Computed values

gaseous CrOF3, name: trifluorooxochromium by ωB97X-D3(BJ) => largest ∠F–Cr–O 116 °